{"formula": "[Cu(C3H2O4)(OH)]²⁻(aq)", "case": "T-shaped, singlet, ligand bound by 2 carboxyl O; ligand, in any protonation state: malonate", "xc": "ωB97M-V/SMD//B3LYP-D4 with no outer waters", "lowest Wiberg bond order from Cu to the ligand's carboxyl O": 0.04, "highest Wiberg bond order from Cu to the ligand's carboxyl O": 0.21, "Wiberg bond order from Cu to hydroxide": 0.29}